DFT results

| formula | symmetry | case | method | remark | me* [m0] |
|---|---|---|---|---|---|
| AlGaO₈PtTl₆ | F-43m, cubic | - | DFT-HSE06 | doubtful | 0.18 |
| silver indium telluride (AgInTe₂) | I-42d, tetragonal | under 4 GPa pressure | DFT-PBEsol | doubtful: the gap is so narrow that the bands may be inverted | 0.03 |
| Mg₂SrTe₃ | P-3m1, trigonal | - | LDA (VWN) | - | 0.26 |
| Pb2ZnWO6 | Fm-3m | on the lattice of Ba2ZnWO6 | DFT-PBEsol | doubtful | 1.35 |